* ZrAlPbLaO6 in No. 216: r²SCAN hole mass (harmonic mean over directions) 0.879 m_e
* Ni3IrGe2Si2 in No. 6, biaxially strained by +1.5% in the (100) plane: PET-OMat-S (machine-learned potential) energy relative to the unstrained cell 3.467 meV/atom, mean in-plane stress, positive in tension 2.630 GPa
* Zn2Sn3O8 in P63mc, -2% biaxial strain in the (0001) plane: HSE06@PBE computed smallest direct gap 3.439 eV
* γ-CuBr in F-43m: PBEsol (remark: doubtful) elastic constant C11 63.89 GPa, elastic constant C12 50.17 GPa, Poisson's ratio (Hill average) 0.393, longitudinal speed of sound in a polycrystal 3.622 km/s; vs expt.: C11 = 43.5 GPa, C12 = 34.9 GPa, longitudinal speed of sound = 3.33 km/s (single crystal, low temperature, resonant Brillouin scattering)
* Al2CoCu in No. 123, constrained to the TiCoAl2 lattice: PBE (remark: doubtful) spin polarisation near the Fermi level -2.08 %, largest spin moment on one atom 0.242 μB
* NiKCsF6 in No. 216: PBE (remark: doubtful) hole mass (harmonic mean over directions) 7.364 m_e
* ScGe2SbTe5 in No. 156, biaxially strained by +1% in the (0001) plane: rev-vdW-DF2 hole mass (harmonic mean over directions) 0.128 m_e, energy relative to the unstrained cell 1.380 meV/atom, mean in-plane stress, positive in tension 0.788 GPa
* NaKCl2 in No. 164, biaxially strained by +1.5% in the (0001) plane: rev-vdW-DF2 hole mass (harmonic mean over directions) 1.448 m_e, energy relative to the unstrained cell 1.557 meV/atom, mean in-plane stress, positive in tension 0.619 GPa